Calculated properties

* Y2TiSiO7 (Cm, no. 8): DFT (PBE) (remark: doubtful) hole eff. mass (directional harmonic avg.) 3.605 mₑ
* KYSi2O6 (I-42m, no. 121): AM05 (remark: doubtful) hole eff. mass (directional harmonic avg.) 1.054 mₑ
* AlTaO4 (C2/m), -2.25% uniaxial strain along [010]: DFT (PBEsol) hole eff. mass (directional harmonic avg.) 2.590 mₑ, E_strain 5.921 meV per atom, tension-positive uniaxial stress -6.932 GPa
* calcite-type CdCO3, -1.5% (10-10) biaxial strain: DFT (r2SCAN) hole eff. mass (directional harmonic avg.) 1.602 mₑ, E_strain 2.432 meV per atom, mean in-plane normal stress in the tension-positive convention -1.998 GPa
* open-framework Si (Si24) (Cmcm, no. 63), (100)-plane biaxial strain: +3%, cell clamped out of plane: GFN1-xTB (tight binding) hole eff. mass (directional harmonic avg.) 0.464 mₑ, E_strain 20.70 meV per atom, mean in-plane normal stress in the tension-positive convention 4.137 GPa [observed: unstrained Si (phase not stated): hole mass 0.16 m_e (lowest hole mass)]
* ordered Cd0.5Mg0.5CS3 (R-3, no. 148): DFT (r2SCAN) hole eff. mass (directional harmonic avg.) 1.130 mₑ
* CaMgGe (F-43m, no. 216): DFT (PBE) hole eff. mass (directional harmonic avg.) 1.014 mₑ
* LiInO2 (I41/amd, no. 141), (001)-plane biaxial strain: +3%, cell clamped out of plane: DFT (PBEsol) (remark: doubtful) hole eff. mass (directional harmonic avg.) 1.450 mₑ
* tetragonal PbTiO3, -2.4% (110) biaxial strain: DFT (PBE) hole eff. mass (directional harmonic avg.) 0.545 mₑ, E_strain 8.954 meV per atom, mean in-plane normal stress in the tension-positive convention -4.280 GPa
* SnMoO5 (P21/m, no. 11), (001)-plane biaxial strain: +1.6%, cell clamped out of plane: DFT (LDA) (remark: doubtful) hole eff. mass (directional harmonic avg.) 3.500 mₑ
* SrPbTi2O6 (Amm2, no. 38), -3% (001) biaxial strain: BLYP (remark: doubtful) hole eff. mass (directional harmonic avg.) 1.394 mₑ
* ordered PbZr0.5Ti0.5O3 (P4/mmm, no. 123): DFT (LDA) hole eff. mass (directional harmonic avg.) 0.411 mₑ